First-principles data

AgIn (C2/m) by PET-OMAD-S (machine-learned potential) (remark: doubtful: it relaxed to a cell whose proportions differ from the given one's by over 8%) -> bulk modulus 70 GPa
L12 TiNi3 (Pm-3m) by EAM (force field) -> bulk modulus 141 GPa
monoclinic copper bismuth vanadium oxide (CuBiV2O7) (C2, No. 5) by PET-OMAD-S (machine-learned potential) -> bulk modulus 59 GPa
cubic tin strontium titanium oxide (SnSrTi2O6) (Fm-3m, No. 225) by MACE-MPA-0+D3(BJ) (machine-learned potential) -> bulk modulus 193 GPa
K3SI (R3) by r²SCAN+D4 -> bulk modulus 12 GPa
rhombohedral Ge1 Pb9 Sn6 (R3m, No. 160) by PET-MAD-S 1.6 (machine-learned potential) -> bulk modulus 36 GPa
NbSeTe (P63mc) by PBE+D3(BJ) -> bulk modulus 46 GPa
orthorhombic Br1 Cu2 I1 (Pmc21, No. 26), lattice parameters set to Cu2ClI values by SevenNet-l3i5 (machine-learned potential) -> bulk modulus 59 GPa
trigonal As1 Ge1 Hg1 N1 (P3m1, No. 156) by PET-OMAD-S (machine-learned potential) -> bulk modulus 70 GPa
cubic potassium tantalate (Pm-3m, No. 221) by PBEsol -> bulk modulus 203 GPa; vs measured: bulk modulus 235 GPa (cubic perovskite, adiabatic)
orthorhombic platinum silicide (Pnma, No. 62) by PBEsol -> bulk modulus 196 GPa
Al5P3As2 (Cm) by PET-OMat-S (machine-learned potential) -> bulk modulus 76 GPa
cubic KInSn intermetallic (F-43m, No. 216) by PET-OMAD-S (machine-learned potential) -> bulk modulus 27 GPa
tetragonal Cs1 Li1 O4 Te1 (I-4, No. 82) by PET-MAD-S 1.6 (machine-learned potential) -> bulk modulus 28 GPa
tetradymite-type Bi2Se2Te by rVV10 -> bulk modulus 38 GPa
orthorhombic WTaIrPt intermetallic (Pmm2, No. 25) by MACE-MPA-0 (machine-learned potential) -> bulk modulus 300 GPa